A surface Si atom (bonded to 3 O, and to O of the adsorbate; 1.2 Å below the adsorbate-free surface's top heavy atom) beside reacted RuO4 (turned into CH3O4Ru (with CH3 from the slab, on Si)) on amorphous SiO2 bearing 4.1 silicon-bound CH3 groups per square nanometer (surface coverage 0.69 nm⁻²) was studied in PBEsol ΔSCF on r2SCAN+rVV10 geometries (remark: its lab check passed, but had no case like this; one small patch, and a learned potential made the glass; other products may be lower), where its core-level Si 2p3/2 binding energy (from the vacuum level of the adsorbate-free surface, calibrated to one measured line) equals 107.66 eV and its core-level Si 2p3/2 binding-energy shift (relative to the substrate's own line) equals -0.17 eV.
WF6 on H-terminated Si0.5Ge0.5(100)-(2×1), with one H per dimer atom (molecularly adsorbed at 0.82 per nm²) was studied in r2SCAN+rVV10 (remark: not checked against measurements; the gap nearly closes, so it's sensitive to the cell and method; one random arrangement of the alloy), where its adsorption energy (negative if bound) equals -0.35 eV.
fluorine ad-atom on a single freestanding sheet of 2H-phase MoTe2 was studied in r2SCAN+rVV10, where its most stable charge with Fermi level in mid gap equals -1 e.
Within ωB97M-V without VV10//ωB97X-D3(BJ), gaseous Hf(OH)3 (name: trihydroxohafnium) (remark: not checked against measurements) is found to have a mean static electronic polarizability of 9.58 Å³.